According to DFT-r2SCAN, tetragonal TlPbAcSe6 (thallium lead actinium selenide) (space group I4cm) has a magnetic moment of 0.00 Bohr magnetons per atom.
According to DFT-r2SCAN, orthorhombic Mn2O3 (manganese oxide) (space group Immm) has a magnetic moment of 1.60 Bohr magnetons per atom.
At the HSEsol level, LiSi2Sb3 (space group Imm2) shows a magnetic moment of 0.00 Bohr magnetons per atom.
At the HSEsol level, orthorhombic CsPd2AuSe4 (cesium palladium gold selenide) (space group Cmmm) shows a magnetic moment of 0.00 Bohr magnetons per atom.